Computed values

compound, system, functional, remark, E_vac − E_CBM [eV]
GaTe (gallium(II) telluride), ultrathin sheet, PBE+D3(BJ), -, 3.79
Al2TeSe, "sheet, two layers, parallel, Se over Al", PBE+D3(BJ), doubtful, 3.74